TiBr3* on γ-TiAl(110) with Al termination was studied in detailed balance with unit sticking on RPBE//rev-vdW-DF2 (remark: the same calculation in rev-vdW-DF2 missed its lab check on binding energies; may include the slab's own magnetism), where its log10(k_des/s⁻¹) at 200 °C equals -0.6, its log10(k_des/s⁻¹) at 300 °C equals 2.5 and its log10(k_des/s⁻¹) at 400 °C equals 4.7.

Within rev-vdW-DF2//r2SCAN+rVV10, HfCl4 adsorbed on a full inhibitor layer of bis(dimethylamino)dimethylsilane (bound by SiMe2(NMe2)2 → SiC6H17N2* + ½ H2; 1.2 per nm²), less one molecule per cell, on clean Pt(111) surface (cell footprint 1.67 nm²) (remark: not checked against measurements; a better pose may have been missed) is found to have an adsorption energy for molecular (undissociated) adsorption, negative if favorable of -1.98 eV.

a short-circuited NbN(111)/Zn0.67Mg0.33O(0001)/NbN(111) capacitor with a wurtzite film and N-terminated electrodes (8 cation layers, ordered alloy whose minority cations form zigzag chains, rocksalt NbN pseudomorphic to the film, single ferroelectric domain, abrupt junctions) was studied in LDA on r2SCAN+rVV10 geometries (remark: not checked against measurements; an electrode reconstructed; a band edge is near the Fermi level in r2SCAN+rVV10, so carriers may spill into the film), where its electric field in the film perpendicular to the interfaces (positive in the polarisation direction) equals 0.9 MV/cm.

layered hexagonal (held flat) GaN with As on 8.33% of the anion sites (stress-free, Ga48N44As4 cell) was studied in r2SCAN+rVV10 (remark: not checked against measurements), where its relative energy (wurtzite phase = 0) equals 534.9 meV per formula unit.

the reaction of the HF2⁻ anion with GeF3–SiH3 (model compound for SiGe) that cleaves the Ge–Si linkage in water (3 added explicit waters, c(etchant) = 1 mol/L, along the associative path) was studied in r2SCAN-D4/SMD//B3LYP-D4 (remark: this method missed its lab check), where its relative Gibbs energy of the pre-reactive complex (25 °C, separated reactants as zero) equals 23.7 kJ/mol, its ΔG for forming the first intermediate, an adduct, from the separate reactants at 25 °C equals -16.7 kJ/mol, its relative Gibbs energy of TS2 (Ge-F formation and H transfer, 25 °C, separated reactants = 0) equals -9.8 kJ/mol, its ΔG(IM2) relative to isolated reactants (adduct, T = 25 °C) equals -15.0 kJ/mol, its relative Gibbs energy of TS3 (Ge-Si scission and H transfer, 25 °C, separated reactants = 0) equals 99.1 kJ/mol and its ΔG(separated reactants → product complex) at 25 °C equals -59.2 kJ/mol.

BHF(a) → BF(a) + H(a) on the Mo(111) facet was studied in RPBE//rev-vdW-DF2, where its forward activation barrier from the adsorbed reactant equals 0.14 eV.

Within DFT (r2SCAN), the Cu/H/Cu sandwich with fcc (111) leads and an H coverage of 12 atoms/nm² (bottom-to-top order, close-packed directions parallel, both leads aligned) (remark: an idealized interface) is found to have a Bader charge per area on the H (positive = electron loss) of -3.4 e/nm².

Pb3Ca5 [P6_3/mcm] (r²SCAN geometry) was studied in PBEsol + Boltzmann transport with a constant mean free path (remark: not checked against measurements), where its orbital contribution to the transverse MR ratio (3-axis avg., B·λ = 100 T·nm) equals 3.1 %, its orbital contribution to the transverse MR ratio (3-axis avg., B·λ = 1000 T·nm) equals 65 %, its longitudinal orbital MR (three-axis average, field × mean free path = 100 T nm) equals 1.3 % and its longitudinal orbital MR (three-axis average, field × mean free path = 1000 T nm) equals 16 %.

Within transition-state theory on ωB97M-V//r2SCAN+rVV10, bis(ethylcyclopentadienyl)ruthenium adsorbed on a full inhibitor layer of butanal (bound by butanal + H* → C4H9O*; 3.0 per nm²) on m-ZrO2(-111) hydroxylated with 4.5 bridging OH nm⁻² (cell footprint 1.33 nm²) (remark: not checked against measurements; with estimated vibrations) is found to have an Ea(molecular desorption, 250 °C) in the Arrhenius rate law of 0.74 eV, a log10 of the rate constant for non-dissociative desorption in s⁻¹ at 150 °C of 9.4, a log10 of the rate constant for non-dissociative desorption in s⁻¹ at 250 °C of 11.1 and a log10 of the rate constant for non-dissociative desorption in s⁻¹ at 350 °C of 12.2.

The 13 O atoms (those within 4 Å of the defect) at an O vacancy holding one H (charge -1; as H on metal; the missing O was bonded to 1 In, 1 Ga and 2 Zn; nearest metals Ga at 1.5 Å, Zn at 1.9 Å, Zn at 2.6 Å, In at 2.7 Å and Ga at 3.6 Å) in amorphous In-Ga-Zn oxide (In:Ga:Zn = 1:3:2) was studied in DFT (r2SCAN) (remark: not checked against measurements; a learned potential made the glass; it may ionize in a larger cell; metals trap two of the electrons, and in HSE06 such forms are almost never as stable as charge +1; without the cell's charged background, about 0.2 eV higher per unit of positive charge), where its mean O 1s ΔBE (initial state, same atoms, defective minus defect-free) equals -0.38 eV.

Within r2SCAN with HSE06 band edges, B on O's site in Si2ON2 [Cmc21] (remark: the host's gap may be too narrow) is found to have a (+1/0) CTL above the VBM of 2.33 eV, a (+1/0) CTL below the CBM of 4.29 eV, a (0/-1) CTL above the VBM of 3.69 eV, a (0/-1) CTL below the CBM of 2.93 eV, a (-1/-2) CTL above the VBM of 5.36 eV and a (-1/-2) CTL below the CBM of 1.26 eV.

Within LAK ΔSCF on r2SCAN geometries, an In atom (with a share of the trapped electrons; neighbours O at 2.14, 2.18, 2.32, 2.33 and 2.36 Å; nearest metal Ga at 2.64 Å; 5.54 Å from the defect) at an O vacancy holding one H (charge -1; as H on metal; the missing O was bonded to 2 In and 1 Ga; nearest metals In at 1.8 Å, In at 2.2 Å, Ga at 2.9 Å, Ga at 3.2 Å and Ga at 3.2 Å) in amorphous InGaO_x (In/Ga = 2/1) (remark: not checked against measurements; a learned potential made the glass; it may ionize in a larger cell; metals trap two of the electrons, and in HSE06 such forms are almost never as stable as charge +1; without the cell's charged background, about 0.2 eV higher per unit of positive charge) is found to have an In 3d BE shift vs. mean In BE of the defect-free film of -0.67 eV.